Crystal & Space group & Case & Method & Remark & Result \\
\hline
ZrO2(001) (monoclinic, hydroxylated, 7.5 bridging OH/nm²) & - & gain peak (mostly the antisymmetric C-H stretch of CH3 bonded to Si) in the infrared difference spectrum (after less before, reacting groups only, field normal to the surface, 20 cm-1 line width) of the step O-H* + SiMe3(NMe2) → O-SiMe3* + HNMe2, 1.1 nm² cell & r²SCAN+rVV10 & such values missed their lab check in r2SCAN+rVV10; the product may have lower forms & ν̃_harm 3086 cm-1 \\
Ru(0001), with a quarter layer of O in hcp hollows (2×2) & - & band of the bend of CH bonded to two C and Pt (the 2nd highest in wavenumber of 5 such; one mode per cell) at the reacting site after the step Pt(MeCp)Me3 → C9H15Pt* + H* (Pt(MeCp)Me3 dissociates at a C-H bond of the ring's methyl), 1.0 nm² cell & rev-vdW-DF2 & such values missed their lab check in r2SCAN+rVV10; the product may have lower forms & ν̃_harm 1216 cm-1 \\
InGaZnO4 (amorphous, surface OH: 6.9 nm⁻²) & - & band of the Ga-O stretch of O bonded to two Ga and In (mixed with the In-O stretch of O bonded to two Ga and In; one mode per cell) at the reacting site after the step O-GaMe2* + H2O → O-GaMe(OH)* + CH4 (earlier: GaMe3 binds at O-H and loses Me as CH4), 1.2 nm² cell & r²SCAN+rVV10 & such values missed their lab check in r2SCAN+rVV10; one small patch, and a learned potential made the glass; the product may have lower forms & ν̃_harm 658 cm-1; harmonic wavenumber with deuterium substituted for hydrogen 658 cm-1 \\
bixbyite In2O3 & Ia-3 & Si on In's site next to Ti on In's site, charge +2, C1 symmetry, local vibrational mode: the 2nd highest of 5 found about its light atoms, mainly a stretch of O-Si & HSE06 at r²SCAN's lattice & its lab check passed, but had no case like this & ν_harm 786 cm-1 \\
α-cristobalite SiO2(101) surface with 4.9 single silanol groups per nm² & - & band of the rock of CH3 bonded to N (mixed with the rock of CH3 bonded to C; the higher in wavenumber of 2 such; one mode per cell) at the reacting site before the step O-Hf(NEtMe)(OH)2* + H2O → O-Hf(OH)3* + HNEtMe (earlier: Hf(NEtMe)4 binds at O-H and loses NEtMe as HNEtMe, then H2O replaces the grafted group's NEtMe with OH, releasing HNEtMe (twice)), 1.6 nm² cell & GGA-PBEsol & such values missed their lab check in r2SCAN+rVV10 & ν̃_harm 1199 cm-1 \\
clean W(110) & - & band of the Mo-O stretch of O bonded to Mo and W (mixed with the W-O stretch of O bonded to Mo and W; one mode per cell) at the reacting site before the step MoO2Cl* → MoO2* + Cl* (earlier: MoO2Cl2 dissociates at its bond to Cl), 1.1 nm² cell & GGA-PBEsol & such values missed their lab check in r2SCAN+rVV10; other bonds also changed, which the equation doesn't show & ν̃_harm 646 cm-1 \\
ferroelectric orthorhombic hafnium oxide & - & Ti-H pair (Ti_Hf–H_i), charge +2, C1 symmetry, local vibrational mode: the 2nd highest of 3, a bend or wag of H across its bond to O & r²SCAN & - & ν_harm 982 cm-1; ω_harm (¹⁶O→¹⁸O, one O at 0.97 Å from defect H) 980 cm-1 \\
hydroxylated MgO(111), with 13.1 bridging OH per nm² & - & band of the rock of CH3 bonded to N (mixed with the antisymmetric N-C stretch of CH3 bonded to N; the 3rd highest in wavenumber of 3 such; 6 modes per cell) at the reacting site after the step O-H* + Hf(NMe2)4 → O-Hf(NMe2)3* + HNMe2, 0.9 nm² cell & r²SCAN+rVV10 & such values missed their lab check in r2SCAN+rVV10; the product may have lower forms & intensity-weighted average harmonic wavenumber 1078 cm-1; harmonic wavenumber with deuterium substituted for hydrogen 830 cm-1 \\
zinc-blende cadmium telluride & F-43m & Cl-Na pair (Cl_Te–Na_Cd), charge 0, C3v symmetry, local vibrational mode: the highest of 2, shared by the defect's Cl and Na & RPBE at r²SCAN's lattice & the cell may be too small & vibrational wavenumber in the harmonic approximation using a cell with 64 sites and a single k point 229 cm-1 \\
β-Si3N4(0001) with 6.0 NH2 and 6.0 NH per nm² & - & band of the umbrella of CH3 bonded to C (2 modes per cell) at the reacting site after the step Ru(dmbd)(CO)3 → Ru(dmbd)(CO)2* + CO (dmbd = 2,3-dimethylbutadiene), 1.5 nm² cell & GGA-PBEsol & such values missed their lab check in r2SCAN+rVV10; the product may have lower forms & intensity-weighted average harmonic wavenumber 1341 cm-1 \\
2H-MoS2 & P63/mmc & C on S's site next to C on S's site, 2H polytype, at the measured lattice, charge -1, D3h symmetry, local vibrational mode: the 2nd highest of 5, shared by the defect's C and C, 2-fold degenerate & HSE & - & ν_harm 704 cm-1 \\
adsorbate-free GaN(10-10) & - & band of the Ga-N stretch of N bonded to two C and Ga (mixed with the antisymmetric Ga-N stretch of N bonded to three Ga and Si; one mode per cell) at the reacting site after the step SiMe3(NMe2) → SiMe3* + NMe2*, 1.0 nm² cell & rev-vdW-DF2 & the product may have lower forms & ν̃_harm 531 cm-1 \\
bixbyite scandium oxide & - & H-H pair (H_i–H_i), charge 0, C1 symmetry, local vibrational mode: the 3rd highest of 4, mainly a rattling of the whole H2 molecule & HSE06 at r²SCAN's lattice & the structure may be metastable in r2SCAN & ν_harm 891 cm-1 \\
iridium(111) carrying a quarter monolayer of oxygen in fcc hollows, (2×2) & - & band of the C-C stretch of CH bonded to two C and Ir (mixed with the bend of CH bonded to two C and Ir; the higher in wavenumber of 2 such; one mode per cell) at the reacting site after the step RuCp2 → Ru(C5H5)* + C5H5*, 1.0 nm² cell & rev-vdW-DF2 & such values missed their lab check in r2SCAN+rVV10; the product may have lower forms & ν̃_harm 1373 cm-1 \\
bare Mo(110) & - & band of the umbrella of CH3 bonded to Al and Mo (one mode per cell) at the reacting site after the step AlHMe2 → AlMe2* + H*, 1.1 nm² cell & GGA-PBEsol & such values missed their lab check in r2SCAN+rVV10; the product may have lower forms & ν̃_harm 1173 cm-1 \\
Si(100)-(2×1), with one H on each dimer atom & - & band of the bend of SiH bonded to three Si (8 modes per cell) at the reacting site before the step Si-H* + Hf(OMe)4 → Si-Hf(OMe)3* + MeOH, 1.2 nm² cell & r²SCAN+rVV10 & - & intensity-weighted average harmonic wavenumber 620 cm-1; harmonic wavenumber with deuterium substituted for hydrogen 457 cm-1 \\
clean Rh(111) & - & band of the antisymmetric Mo-O stretch of O bonded to Mo and Rh (one mode per cell) at the reacting site before the step MoO2Cl* → MoO2* + Cl* (earlier: MoO2Cl2 dissociates at its bond to Cl), 1.0 nm² cell & rev-vdW-DF2 & such values missed their lab check in r2SCAN+rVV10 & ν̃_harm 773 cm-1 \\
4H-silicon carbide & - & Al-B pair (Al_Si–B_C), 4H polytype, charge +4, C3v symmetry, local vibrational mode: the 2nd highest of 2, mostly of atoms other than the defect's B, in a phonon gap & PBEsol at r²SCAN's lattice & its lab check passed, but had no case like this & ν_harm 664 cm-1 \\
ZnS(110) (B3 structure) with a partially dissociated H2S layer (1:1 with surface Zn, one-third present as SH + H) & - & band of the S-H stretch of weakly hydrogen-bonded SH2 bonded to Zn (one mode per cell) at the reacting site after the step S-H* + HfCl4 → S-HfCl3* + HCl, 1.2 nm² cell & rev-vdW-DF2 & the product may have lower forms & ν̃_harm 2315 cm-1 \\